K4Sr2TiP4 in Cc
functional: r2SCAN+rVV10 shifted to the HSE06 gap
long-wavelength limit of the optical refractive index n∞: 2.44
high-frequency relative permittivity: 5.96
refractive index n (λ = 589 nm): 2.89
zero-frequency electronic birefringence Δn(0): 0.041
refractive-index anisotropy at 589 nm: 0.046
photon energy hν at the 1 per micron onset of direct absorption: 2.28 eV